## ligand-exchange pathway from SiH3I + BH3 to SiH4 + BH2I in the gas phase
CCSD(T)//ωB97X-D3(BJ) results
remark: not checked against measurements
heat of reaction ΔH at 298 K: -1.4 kJ/mol

## protonolysis reaction MoO2(CH3O)Cl(g) + CH3OH(g) → MoO2(CH3O)2(g) + HCl(g)
CCSD(T)//ωB97X-D3(BJ) results
remark: the same calculation in ωB97M-V missed its lab check on transition metals' reaction enthalpies
heat of reaction ΔH at 298 K: 17.9 kJ/mol

## protonolysis reaction SiHCl3(g) + CH3C(O)OH(g) → SiCl3OC(CH3)(O)(g) + H2(g)
ωB97M-V//ωB97X-D3(BJ) results
heat of reaction ΔH at 298 K: -78.9 kJ/mol
ΔG of reaction at 100 °C and 1 bar: -59.7 kJ/mol
ΔG of reaction at 200 °C and 1 bar: -54.5 kJ/mol
ΔG of reaction at 300 °C and 1 bar: -49.6 kJ/mol
ΔG of reaction at 400 °C and 1 bar: -44.9 kJ/mol

## the gas-phase protolysis GeH4 + (CH3)3CNH2 → GeH3NHC(CH3)3 + H2
ωB97M-V//ωB97X-D3(BJ) results
heat of reaction ΔH at 298 K: 13.9 kJ/mol
ΔG of reaction at 100 °C and 1 bar: 22.6 kJ/mol
ΔG of reaction at 200 °C and 1 bar: 24.7 kJ/mol
ΔG of reaction at 300 °C and 1 bar: 26.5 kJ/mol
ΔG of reaction at 400 °C and 1 bar: 28.0 kJ/mol

## protonolysis reaction WOCl2I2(g) + HI(g) → WOClI3(g) + HCl(g)
PBE0-D3(BJ)//ωB97X-D3(BJ) results
remark: the same calculation in ωB97M-V missed its lab check on transition metals' reaction enthalpies
heat of reaction ΔH at 298 K: 5.2 kJ/mol

## ligand-exchange pathway from TaH2(CH3O)3 + AlH3 to TaH3(CH3O)2 + AlH2(CH3O) in the gas phase
r2SCAN-D4//ωB97X-D3(BJ) results
remark: not checked against measurements
heat of reaction ΔH at 298 K: 16.0 kJ/mol

## the gas-phase silylation CrO2Cl2 + SiH2Cl2 → CrO2(SiHCl2)Cl + HCl
PW6B95-D3(BJ)//ωB97X-D3(BJ) results
remark: not checked against measurements; a species has a lower, rearranged form
heat of reaction ΔH at 298 K: 38.1 kJ/mol

## gas-phase protolysis Ti(N(CH3)2)2Cl2 + N2H4 → Ti(N(CH3)2)(NH2NH)Cl2 + HN(CH3)2
PBE0-D3(BJ)//ωB97X-D3(BJ) results
remark: the same calculation in ωB97M-V missed its lab check on transition metals' reaction enthalpies
heat of reaction ΔH at 298 K: -22.8 kJ/mol

## the gas-phase ligand exchange Pt(MeCp)(CH3)3 + SiH(CH3)3 → PtH(MeCp)(CH3)2 + Si(CH3)4
PBE0-D3(BJ)//ωB97X-D3(BJ) results
remark: not checked against measurements
heat of reaction ΔH at 298 K: -61.3 kJ/mol

## the gas-phase abstraction Si(CH3)3(N(CH3)2) + F → Si(CH3)3(N(CH2)(CH3)) + HF
r2SCAN-D4//ωB97X-D3(BJ) results
heat of reaction ΔH at 298 K: -194.7 kJ/mol

## ligand-exchange pathway from BBr3 + SiH2I2 to BBr2I + SiH2BrI in the gas phase
CCSD(T)//ωB97X-D3(BJ) results
remark: not checked against measurements
heat of reaction ΔH at 298 K: 4.4 kJ/mol

## gas-phase oxidative insertion of Ir(Me-amd)(CO) into CH4 to form IrH(Me-amd)(CH3)(CO), Me-amd: N,N'-dimethylacetamidinate
PW6B95-D3(BJ)//ωB97X-D3(BJ) results
remark: the same calculation in ωB97M-V missed its lab check on transition metals' reaction enthalpies
heat of reaction ΔH at 298 K: -82.7 kJ/mol

## vapor-phase protolysis RuOF4 + CH3CH(CH3)OH -> RuO(CH3CH(CH3)O)F3 + HF
PW6B95-D3(BJ)//ωB97X-D3(BJ) results
remark: the same calculation in ωB97M-V missed its lab check on transition metals' reaction enthalpies
heat of reaction ΔH at 298 K: -60.6 kJ/mol

## gas-phase protolysis Co(acac)2 + HN(CH3)2 → Co(N(CH3)2)(acac) + Hacac, Hacac: acetylacetone (enol), acac: acetylacetonate
PW6B95-D3(BJ)//ωB97X-D3(BJ) results
remark: the same calculation in ωB97M-V missed its lab check on transition metals' reaction enthalpies
heat of reaction ΔH at 298 K: 151.7 kJ/mol

## gas-phase protolysis ScCp2Cl + HBr → ScCp2Br + HCl
ωB97M-V//ωB97X-D3(BJ) results
remark: this method missed its lab check on transition metals' reaction enthalpies
heat of reaction ΔH at 298 K: -5.6 kJ/mol
ΔG of reaction at 100 °C and 1 bar: -1.7 kJ/mol
ΔG of reaction at 200 °C and 1 bar: -0.5 kJ/mol
ΔG of reaction at 300 °C and 1 bar: 0.7 kJ/mol
ΔG of reaction at 400 °C and 1 bar: 1.9 kJ/mol

## the gas-phase abstraction Ru(EtCp)2 + F → Ru(cyclo[C(CHCH3)CHCHCHCH])(EtCp) + HF
ωB97M-V//ωB97X-D3(BJ) results
remark: this method missed its lab check on transition metals' reaction enthalpies
heat of reaction ΔH at 298 K: -181.7 kJ/mol
ΔG of reaction at 100 °C and 1 bar: -194.2 kJ/mol
ΔG of reaction at 200 °C and 1 bar: -197.7 kJ/mol
ΔG of reaction at 300 °C and 1 bar: -201.1 kJ/mol
ΔG of reaction at 400 °C and 1 bar: -204.6 kJ/mol

## the gas-phase ligand exchange PtF6 + Ga(CH3)3 → Pt(CH3)F5 + Ga(CH3)2F
CCSD(T)//ωB97X-D3(BJ) results
remark: not checked against measurements; a large T1 diagnostic; a species has a lower, rearranged form; strong spin-orbit coupling is left out; a species is a high-lying triplet, not what would really form
heat of reaction ΔH at 298 K: -231.3 kJ/mol

## gas-phase oxidative addition RhCp(CO) + GeH4 → RhH(GeH3)Cp(CO)
r2SCAN-D4//ωB97X-D3(BJ) results
remark: the same calculation in ωB97M-V missed its lab check on transition metals' reaction enthalpies
heat of reaction ΔH at 298 K: -221.1 kJ/mol

## ligand-exchange pathway from MoF6 + Ga(CH3)3 to Mo(CH3)F5 + Ga(CH3)2F in the gas phase
PBE0-D3(BJ)//ωB97X-D3(BJ) results
remark: not checked against measurements
heat of reaction ΔH at 298 K: -4.6 kJ/mol

## gas-phase ligand exchange Nb(N(CH3)2)5 + Si2H6 → NbH(N(CH3)2)4 + CH3N(CH3)SiH2SiH3
PW6B95-D3(BJ)//ωB97X-D3(BJ) results
remark: not checked against measurements
heat of reaction ΔH at 298 K: 26.3 kJ/mol

## gas-phase protolysis NbCp(CO)4 + HCl → NbCl(CO)4 + CpH
PBE0-D3(BJ)//ωB97X-D3(BJ) results
remark: the same calculation in ωB97M-V missed its lab check on transition metals' reaction enthalpies
heat of reaction ΔH at 298 K: 102.1 kJ/mol

## the gas-phase reaction CH2CCHCHCHCCH → CH2CCCHCHCCH + H
CCSD(T)//PBE0-D3(BJ) results
remark: not checked against measurements
ΔH_rxn at 298 K: 361.2 kJ/mol

## protolytic ligand substitution of RhCl(PF3)2(g) with HN(CH3)2(g) that produces Rh(N(CH3)2)(PF3)2(g) and releases HCl(g)
r2SCAN-D4//ωB97X-D3(BJ) results
remark: the same calculation in ωB97M-V missed its lab check on transition metals' reaction enthalpies
heat of reaction ΔH at 298 K: 51.2 kJ/mol

## the gas-phase protolysis PtH(CH3)2Cp + H2 → PtH2(CH3)Cp + CH4
PBE0-D3(BJ)//ωB97X-D3(BJ) results
remark: the same calculation in ωB97M-V missed its lab check on transition metals' reaction enthalpies
heat of reaction ΔH at 298 K: -79.6 kJ/mol

## gas-phase reaction CH2CHNCCH2 → CH2CN + CH2CH
optB88-vdW//PBE0-D3(BJ) results
remark: not checked against measurements
ΔH_rxn at 298 K: 285.5 kJ/mol

## the gas-phase protolysis WO(OH)F3 + H2O → WO(OH)2F2 + HF
PW6B95-D3(BJ)//ωB97X-D3(BJ) results
remark: the same calculation in ωB97M-V missed its lab check on transition metals' reaction enthalpies
heat of reaction ΔH at 298 K: 24.6 kJ/mol

## vapor-phase SiHCl insertion into a bond of Al(CH3)3 producing Al(SiHClCH3)(CH3)2
ωB97M-V//ωB97X-D3(BJ) results
remark: an atom bridges the metal and another atom in the product
heat of reaction ΔH at 298 K: -180.9 kJ/mol
ΔG of reaction at 100 °C and 1 bar: -119.5 kJ/mol
ΔG of reaction at 200 °C and 1 bar: -103.2 kJ/mol
ΔG of reaction at 300 °C and 1 bar: -87.1 kJ/mol
ΔG of reaction at 400 °C and 1 bar: -71.2 kJ/mol

## the gas-phase oxidative addition CoCl2 + SiH2Cl2 → Co(SiH2Cl)Cl3
PBE0-D3(BJ)//ωB97X-D3(BJ) results
remark: the same calculation in ωB97M-V missed its lab check on transition metals' reaction enthalpies; a species has a lower, rearranged form; a species is a high-lying sextet, not what would really form
heat of reaction ΔH at 298 K: 240.8 kJ/mol

## gas-phase reaction HfCp2Cl2 + cyclo[NHSiH2NHSiH2] → Hf(NHSiH2NHSiH2(cyclo[CHCHCHCHCH]))CpCl2, second reactant: a molecular model of a silazane ring of two Si; surface modeled: silicon nitride
r2SCAN-D4//ωB97X-D3(BJ) results
remark: not checked against measurements; the new group bends back onto the metal, which a surface may not allow; a structure keeps a stray imaginary mode
heat of reaction ΔH at 298 K: -28.2 kJ/mol

## protonolysis reaction Ir(OH)3F3(g) + H2O(g) → Ir(OH)4F2(g) + HF(g)
ωB97M-V//ωB97X-D3(BJ) results
remark: this method missed its lab check on transition metals' reaction enthalpies; strong spin-orbit coupling is left out
heat of reaction ΔH at 298 K: 3.0 kJ/mol
ΔG of reaction at 100 °C and 1 bar: 2.2 kJ/mol
ΔG of reaction at 200 °C and 1 bar: 1.9 kJ/mol
ΔG of reaction at 300 °C and 1 bar: 1.4 kJ/mol
ΔG of reaction at 400 °C and 1 bar: 0.8 kJ/mol

## the gas-phase abstraction GeH4 + CF3 → GeH3 + CHF3
r2SCAN-D4//ωB97X-D3(BJ) results
heat of reaction ΔH at 298 K: -73.9 kJ/mol

## ligand-exchange pathway from ZrHF3 + BH3 to ZrH2F2 + BH2F in the gas phase
ωB97M-V//ωB97X-D3(BJ) results
remark: not checked against measurements
heat of reaction ΔH at 298 K: 80.9 kJ/mol
ΔG of reaction at 100 °C and 1 bar: 75.3 kJ/mol
ΔG of reaction at 200 °C and 1 bar: 73.9 kJ/mol
ΔG of reaction at 300 °C and 1 bar: 72.5 kJ/mol
ΔG of reaction at 400 °C and 1 bar: 71.2 kJ/mol